Simulation summary

At the r2SCAN level, a 2D sheet of In<sub>3</sub>GaTe<sub>2</sub>Se<sub>2</sub> shows an energy of mixing from In3GaSe4 and In3GaTe4 as such sheets of 16.39 meV/atom.